Calculated properties

| Crystal | Space group | Functional | Spin-wave stiffness by linear response [meV Å²] |
|---|---|---|---|
| MnNiO6Tc2 | R3 | r2SCAN linear response | 2767 |